bare AlN(10-10), surface N atom (bonded to 3 Al, and to Hf of the adsorbate; 0.1 Å above the adsorbate-free surface's top heavy atom) beside adsorbed HfCp(NMe2)3 (with a ligand detached from its metal), coverage 0.59 per nm² by r²SCAN ΔSCF on r²SCAN+rVV10 geometries (remark: its lab check passed, but had no case like this; partly dissociated, with a bond stretched by over 18%; at best metastable, as a reacted form is lower) -> nitrogen 1s core-electron binding energy shift (ΔCEBE) from the same level in the substrate -0.33 eV, initial-state contribution to the substrate-referenced nitrogen 1s binding-energy shift -0.18 eV, N 1s final-state shift vs. the substrate line -0.15 eV